Calculated properties

When (1-ethyl-1,4-cyclohexadiene)(ethylbenzene)ruthenium adsorbed on a full inhibitor layer of bis(dimethylamino)dimethylsilane (bound by SiMe2(NMe2)2 + H* → SiC4H12N* + C2H7N; 2.1 per nm²) on a-SiO2 slab with 4.1 surface OH per nm² (1.45 nm² surface unit cell) is calculated with transition-state theory on r2SCAN+rVV10 (remark: not checked against measurements; one patch of a glass that a learned potential made; the slab has a lower form; with estimated vibrations), the Arrhenius activation energy of molecular desorption at 250 °C is 0.75 eV, the log10 of the pre-exponential for desorption of the adsorbed molecule without reaction, in s⁻¹, at 250 °C is 19.1, the log10 of the molecular desorption rate constant in s⁻¹ at 150 °C is 10.2, the log10 of the molecular desorption rate constant in s⁻¹ at 250 °C is 11.9 and the log10 of the molecular desorption rate constant in s⁻¹ at 350 °C is 13.0.